{"formula": "beta-Ga2O3", "sg": "C2/m, monoclinic", "case": "Mg-H pair (Mg_Ga–H_i), in its lowest form at each charge", "xc": "DD-r2SCAN", "remark": "not checked against measurements", "lowest eigenvalue of the elastic dipole tensor in charge state 0 (positive for lattice expansion) [eV]": 1.3, "intermediate eigenvalue of the elastic dipole tensor in charge state 0 (positive for lattice expansion) [eV]": 5.6, "largest eigenvalue of the defect force-dipole tensor at charge 0 (positive when the defect expands the lattice) [eV]": 8.2}
{"formula": "CuAu-type In0.5Ga0.5As", "case": "Si-vacancy pair (Si_In–Va_Ga), an ordered alloy, in its lowest form at each charge", "xc": "DD-r2SCAN", "remark": "not checked against measurements", "min eig(Pij), elastic dipole tensor, q = -1, EF − E_VBM = 0 (positive for expansion) [eV]": -15.6, "elastic dipole tensor, middle principal component, q = -1, EF at VBM, positive if the defect expands the lattice [eV]": -10.6, "largest principal value of the elastic dipole tensor in charge state -1 with the Fermi level at the VBM (positive for lattice expansion) [eV]": -7.6}